First-principles data

Task: estimate the DFT (PBEsol) result for monoclinic CoAuBi₃ in #11 (remark: without LO-TO splitting).
Answer: highest zone-center phonon frequency 239 cm-1

Q: What does DFT (PBEsol) give for cubic CaAgBi in #216?
A: The calculated band gap is 0.00 eV.

Task: estimate the TM result for NiAs-type ScTe (uniaxial [112̄0] strain of +3%, laterally clamped).
Answer: density of states within about 0.2 eV of the Fermi level 0.806 states/eV per atom and uniaxial stress, positive in tension 2.853 GPa

Q: What does hybrid DFT (HSE06) give for rhombohedral Pb₃Si₅Ge₈ in #160 (using the Sn₃Si₅Ge₈ cell parameters)?
A: The calculated band gap is 0.00 eV.

Q: What does r2SCAN+D3(BJ)-ATM give for trigonal BaSnWO₆ in #149?
A: The mean electron effective mass is 0.73 m_e.

Task: estimate the hybrid DFT (HSE06) result for cubic La₄Pd₃PtBi₄ in #215.
Answer: Poisson's ratio (Hill average) 0.292, longitudinal speed of sound in a polycrystal 3.655 km/s, transverse speed of sound in a polycrystal 1.980 km/s and elastic Debye temperature 218.1 K

Task: estimate the PET-OMAD-S (machine-learned potential) result for Li2LaBiTe4 in P2/m.
Answer: volume 29.2 Å³/atom

Task: estimate the hybrid DFT (HSE06) result for orthorhombic Na₃SbS₂Se₂ in #42.
Answer: volume 25.4 Å³/atom

Task: estimate the DFT (PBEsol) result for Rb2OsO2F4 in C2/m (+2.25% shear strain between [010] and [100]).
Answer: energy relative to the unstrained cell 0.385 meV/atom and shear stress 0.334 GPa

Task: estimate the r2SCAN+SOC result for orthorhombic Cu₂HgGeSe₂Te₂ in #42 (-0.8% (010) biaxial strain).
Answer: calculated band gap 0.00 eV

Q: What does PET-MAD-S 1.6+D3(BJ) (machine-learned potential) give for orthorhombic AlGa₃P₂AsSb in #25?
A: The longitudinal speed of sound in a polycrystal is 5.216 km/s, the transverse speed of sound in a polycrystal is 3.006 km/s and the elastic Debye temperature is 351.7 K.

Task: estimate the DFT (r2SCAN) result for AgSc2Au in Fm-3m (on the lattice of MgSc2Au).
Answer: density of states within about 0.2 eV of the Fermi level 0.693 states/eV per atom, mean Fermi velocity 4.725 10⁵ m/s, Drude plasma energy (mean over directions) 4.680 eV and resistivity times mean free path, ρλ (mean over directions) 11.81 10⁻¹⁶ Ω m²